DFT results

| compound | system | functional | d(Sn–F) of the new bond in the product [Å] | d(O–H) of the new bond in the product [Å] |
|---|---|---|---|---|
| α-cristobalite SiO2(101) with 4.9 single silanols per nm² | etch step (*O)2SnF2 + HF(g) + H2O(g) → (*O)SnF3···*OH + H2O(g) (HF adding across the Sn-O back bond, with H2O as the proton's relay; once the site has reacted with 1 HF; Sn in place of the reacting Si atom; the site also has a dative bond to *OH), 1.63 nm² cell | r2SCAN+rVV10 | 1.93 | 0.97 |